4H-SiC(0001̄) terminated by one H per top-layer C atom, after adsorption of 4.1 HCl nm⁻², reaction HCl(g) → HCl(surface, split or whole), 0.98 nm² surface cell by r2SCAN+rVV10 (remark: this method missed its lab check on metals; a rebuilt layer, which a real surface needn't reach; on the hexagonally stacked one of this polytype's two terraces) → mean energy of reaction for building up this coverage from zero -0.68 eV, average reaction energy from 3.1 per nm² to this coverage -0.51 eV
Ta₄N₃ (space group I4/mmm), interstitial Ir, NaCl-derived structure with ordered structural vacancies by optB86b-vdW on r2SCAN geometries (remark: not checked against measurements) → solution energy of Ir relative to bulk Ir 5.05 eV
zinc-blende-type AlN alloyed with Mg and Ge at cation fractions of 12.5% and 12.5%, respectively, stress-free, Al₃₆Mg₆Ge₆N₄₈ SQS supercell, one configuration by PBEsol (remark: not checked against measurements) → a-axis lattice parameter 4.422 Å
antiparallel MgBr₂/ZrSe₂ heterobilayer with AbC AcB stacking (MgBr₂ on top), stacking sequence read from the bottom up, capital letters denote anions, lattice-matched by strain by optB86b-vdW (remark: not checked against measurements) → calculated band gap E_g 0.48 eV
clean (010) surface of β-Ga₂O₃, surface Ga atom (bonded to 3 O, and to Cl of the adsorbate; 0.2 Å below the adsorbate-free surface's top heavy atom) beside intact adsorbed HfCl4, coverage 0.73 × 10¹⁴ cm⁻² by r2SCAN ΔSCF on r2SCAN+rVV10 geometries (remark: its lab check passed, but had no case like this; the surface is metastable, as it has a lower form; its calibration, in a metal, may not carry over; at best metastable, as a reacted form is lower; a bond of the surface opens) → Ga 2p3/2 BE (vs. E_vac of the adsorbate-free surface, one-point calibration to experiment) 1123.36 eV
bixbyite indium(III) oxide (space group Ia3̄), substitutional Re impurity at the In site, In site, CN = 6 (O), d_avg = 2.19 Å, M = 1 μB (q = +3), 2 μB (q = +2) by DD-r2SCAN (remark: such values missed their lab check) → vertical transition energy for radiative electron capture, initial charge state +3 0.56 eV, vertical absorption energy for exciting an electron from the defect at charge +2 to the conduction band 2.69 eV
amorphous Ga-Zn oxide (Ga:Zn = 2:1), Zn atom (bonded to 4 O; 3.85 Å from the defect) at an O vacancy holding one H (charge +1; as H on metal; the missing O was bonded to 3 Ga; nearest metals Ga at 1.8 Å, Ga at 1.9 Å, Ga at 2.8 Å, Ga at 3.5 Å and Ga at 3.7 Å) by r2SCAN (remark: such values missed their lab check; a learned potential made the glass; includes a lasting rearrangement of the glass) → QCC C_Q for Zn-67 12.4 MHz, EFG asymmetry parameter η 0.48
bare Al(111), F atom (in F3S, which has no bond to the surface; bonded to S; F-S 1.68 Å) of reacted SF6 (split into F3S (with no bond to the surface) and 3 × F (on Al)), coverage 0.91 per nm² by RPBE ΔSCF on r2SCAN+rVV10 geometries (remark: not checked against measurements; other products may be lower; a charge-transfer final state, so the main line may lie higher) → BE(F 1s) + Φ(adsorbate-free surface) − BE(F 1s, F bonded to S in SF₆ gas) -6.53 eV